r²SCAN run on MoSi [Cmcm, orthorhombic] finished: volume = 14.0 Å³/atom
r²SCAN run on Ag4Ga2Mg3 [C2/m, monoclinic] finished: volume = 18.0 Å³/atom
r²SCAN+rVV10 run on Br6InKZr [P-31c, trigonal] finished: volume = 35.7 Å³/atom
r²SCAN run on Al4AuPt3Y2 [P-4m2, tetragonal] finished: volume = 18.6 Å³/atom